RPBE//rev-vdW-DF2 run on splitting of chemisorbed HCl into chlorine and hydrogen adatoms on Mo(321) pre-covered by chlorine at 9.0 atoms/nm², simulation cell of 1.11 nm² in the surface plane (remark: not checked against measurements; the layer rearranges into a higher form than its reference, and a lower one may exist) finished: reaction energy with each species adsorbed separately = -0.62 eV
rev-vdW-DF2 run on the reaction CH3CH2OH* → CH3CH2O* + H* on Ru(0001) precovered with 1.9 (EtCp) per nm², 1.59 nm² cell (remark: not checked against measurements) finished: reaction energy with each species adsorbed separately = -0.76 eV